Q: What does DFT-r2SCAN give for Hg3Rb2F9 in Cmmm, orthorhombic?
A: The formation energy per atom is -1.9 eV/atom.